{"compound": "dissociative (e,2e) reaction of gas-phase TaF₃Cl leading to neutral TaF₃ and the Cl⁺ ion", "method": "PBE0-D3(BJ)//ωB97X-D3(BJ)", "remark": "not checked against measurements", "thermochemical reaction threshold ΔE(0 K) [eV]": 17.22}
{"compound": "the gas-phase reaction Ni(CH2CHCH2)Cp → NiHCp + CH2CCH2", "method": "transition-state theory on PBE0-D3(BJ) with Lindemann falloff", "remark": "the same calculation in ωB97M-V missed its lab check on main-group rates; the saddle lies below the separated products; a bond opens before this saddle, over an unknown barrier; the products need a change of spin", "decadic logarithm of the maximum rate coefficient in s⁻¹ at 300 °C in 100 Pa of N₂": -3.6}
{"compound": "CH₂CH(ads) on Mo(321)", "method": "rev-vdW-DF2", "remark": "some starts fell apart, so it may be short-lived", "Bader charge on the adsorbate (net) [e]": -1.12, "Δφ on adsorption at 1.11 nm² per adsorbate [eV]": -0.13, "highest harmonic vibrational frequency of the adsorbate [cm⁻¹]": 2713}
{"compound": "(0001) face of beta-Si₃N₄ carrying 6.0 NH₂ sites and 6.0 NH sites per nm²", "system": "band of the N-H stretch of weakly hydrogen-bonded NH bonded to two Si (mixed with the antisymmetric N-H stretch of NH2 bonded to Hf and Si; one mode per cell) at the reacting site after the step N-H* + Hf(NMe2)4 → N-Hf(NMe2)3* + HNMe2, cell area 1.5 nm²", "method": "DFT-PBEsol", "remark": "such values missed their lab check in r2SCAN+rVV10; the product may have lower forms", "harmonic wavenumber [cm⁻¹]": 3411}
{"compound": "(Al, Ta) co-doped rutile TiO₂ with 1 Al and 1 Ta on Ti sites in 8 formula units", "system": "(101) film strained to lattice-match SnO₂, minimum-energy configuration among those sampled, P1 space group, ideal rutile coordinate system", "method": "PBEsol on r2SCAN+rVV10 geometries", "remark": "not checked against measurements; for one orientation of the dopants", "average Born effective charge of Ta along the a axis [e]": 6.63, "mean Born charge of tantalum in the b direction [e]": 6.40, "mean cc component of the Born effective charge tensor of Ta [e]": 8.43, "average Born effective charge of O along the a axis [e]": -2.58, "mean Born charge of oxygen in the b direction [e]": -2.56, "mean cc component of the Born effective charge tensor of O [e]": -3.33}
{"compound": "W2C", "space_group": "P-31m", "system": "dissolved Ag, rich limits set by the pure elements or spontaneous vacancies, ignoring other compounds", "method": "PBEsol on r2SCAN geometries", "remark": "the same calculation in r2SCAN missed its lab check", "equilibrium E_a for W-vacancy-assisted diffusion from the ground-state site, W-rich [eV]": 4.73, "equilibrium activation energy for diffusion by the W vacancy mechanism, relative to its most stable site (C-rich limit) [eV]": 4.63}
{"compound": "amorphous HfO₂ with 6.7 OH/nm²", "system": "reaction O-H* + Hf(NMe2)4 → O-Hf(NMe2)3* + HNMe2 (Hf(NMe2)4 = tetrakis(dimethylamido)hafnium) at a full inhibitor layer of methanesulfonic acid (bound by MeSO3H + OH* → CH3SO3* + H2O; 4.2 per nm²), less one molecule per cell,, A = 1.19 nm², P = 10 Pa", "method": "transition-state theory on rev-vdW-DF2//r2SCAN+rVV10", "remark": "not checked against measurements; an unconfirmed saddle; one patch of a glass that a learned potential made; the reference layer relaxed to a lower form; the separated products may be too high; with estimated vibrations", "log10 of the net rate per site in s⁻¹ at 150 °C, ignoring competing reactions": -6.3, "log10 of the net rate per site in s⁻¹ at 250 °C, ignoring competing reactions": -6.5, "log10 of the net rate per site in s⁻¹ at 350 °C, ignoring competing reactions": -6.6}
{"compound": "cyclo[CH(SiH3)CHCHCHCH] adsorbed on Si/Ti-terminated C54-TiSi2(131) (axes a < b < c)", "method": "optB88-vdW//rev-vdW-DF2", "remark": "the same calculation in rev-vdW-DF2 missed its lab check", "chemisorption or physisorption energy (negative if bound) [eV]": -2.19, "formation energy relative to SiH₄(g), CH₄(g) and H₂(g) [eV]": 3.78}
{"compound": "In-Ga-Zn oxide (amorphous, 3:1:2 metal atomic ratio)", "system": "In atom (bonded to 5 O; 2.42 Å from the defect) at an O vacancy (charge +2; the missing O was bonded to 3 In and 1 Zn; nearest metals In at 2.4 Å, In at 2.4 Å, In at 2.4 Å, Zn at 2.9 Å and In at 3.2 Å)", "method": "LAK on r2SCAN geometries", "remark": "such values missed their lab check, which had only other elements; a learned potential made the glass", "¹¹⁵In quadrupole coupling C_Q (eQV_zz/h) [MHz]": 249}
{"compound": "diamond cubic Si", "space_group": "Fd-3m", "system": "Ni on Si's site, charge +1, spin 1/2, about C3v symmetry, nucleus: Ni with 4 Si at 2.28 to 2.29 Å, part of the defect and with the most spin", "method": "PBEsol on HSE06 geometries", "remark": "sensitive to the k-mesh", "atomic spin population (Voronoi partitioning) [electrons]": 0.232}
{"compound": "splitting of a free WH₂Cl₂ molecule into neutral WH₂Cl and Cl fragments", "method": "r2SCAN-D4//ωB97X-D3(BJ)", "remark": "not checked against measurements", "D_0 [eV]": 4.56}
{"compound": "tetragonal niobium phosphide (NbP)", "space_group": "I4₁md", "system": "freestanding (112) thin film (t = 0.66 nm), asymmetric slab of 6 atomic layers, Nb-terminated top surface", "method": "PBEsol on rescaled r2SCAN geometries", "remark": "this method missed its lab check on elements' work functions", "mean work function φ (upper and lower surfaces) [eV]": 4.20}
{"compound": "a free-standing (100) film of 6 cation layers cut from monoclinic (P21/c) Hf0.5Zr0.5O2", "system": "Hf and Zr in alternate planes, at -3% biaxial strain, bare", "method": "r2SCAN+rVV10", "remark": "not checked against measurements", "average nearest-neighbour bond length in cation plane 1 counted inwards from the surface (mean of upper and lower faces) [Å]": 2.076, "average nearest-neighbour bond length in cation plane 2 counted inwards from the surface (mean of upper and lower faces) [Å]": 2.114, "average nearest-neighbour bond length in cation plane 3 counted inwards from the surface (mean of upper and lower faces) [Å]": 2.118}
{"compound": "monoclinic (P21/c) ZrO₂ with La on 6.25% and Ge on 3.12% of cation sites and compensating vacancies on 1.56% of O sites", "system": "no applied stress, one SQS realization with cell contents Zr₂₉La₂GeO₆₃", "method": "r2SCAN+rVV10", "mean Bader charge on La atoms [e]": 2.15, "mean Bader charge on Zr atoms [e]": 2.68, "mean Bader charge on Ge atoms [e]": 2.46, "mean Bader charge on O atoms [e]": -1.34}
{"compound": "native cobalt oxide, modelled as wurtzite CoO(0001) with 5.7 bridging OH/nm²", "system": "full inhibitor layer of acetic acid (bound by AcOH + OH* → C2H3O2* + H2O), 1.40 nm² supercell, coverage of 5.7 molecules/nm²", "method": "r2SCAN+rVV10", "maximum opening diameter after the weakest-bound molecule is lost [Å]": 4.0, "van der Waals surface coverage": 0.84, "largest pinhole diameter [Å]": 1.4, "mean top-atom height of the adsorbed molecules above the surface [Å]": 3.0}
{"compound": "AlH(CH₃)₂Cl* → Al(CH₃)₂Cl* + H* on the Al-terminated RuAl(100) surface", "method": "harmonic transition-state theory on r2SCAN+rVV10//rev-vdW-DF2", "remark": "the same calculation in rev-vdW-DF2 missed its lab check on barriers", "log10(k_f/s⁻¹) at 200 °C": 4.9, "log10(k_f/s⁻¹) at 300 °C": 6.3, "log10(k_f/s⁻¹) at 400 °C": 7.3, "log10 of the reverse rate constant in s⁻¹ at 300 °C, per site at unit coverages": 10.1}